At the PBEsol on HSE06 geometries level, interstitial O neighboring interstitial H in zinc-blende GeSi (an ordered alloy, charge 0, spin 1/2, about Cs symmetry) (remark: this charge is never the stable one) shows a net spin on all the Ge atoms of 0.60 electrons, a net spin on all the H atoms of 0.01 electrons, a net spin on all the O atoms of 0.04 electrons and a net spin on all the Si atoms of 0.36 electrons.